First-principles data

At the DFT-PBE level, PtPd3Ge2Si2 in Pm, #6 shows an average volume per atom of 15.9 Å3/atom.

At the rigid-ion Morse (force field) level, MgZnO2 in P3m1 (+1% uniaxial strain along [0001]) shows an energy relative to the unstrained structure of 0.277 meV atom⁻¹ and a longitudinal stress in uniaxial tension (+) or compression (−) of 0.777 GPa.

According to DFT (LDA), NiPtSi in F-43m, #216 has a lowest Γ-point phonon frequency excluding acoustic modes (imaginary reported as negative) of 214.2 1/cm.

According to rigid-ion Morse (force field), GeSiO4 in Cmmm, #65 has an average volume per atom of 8.9 Å3/atom.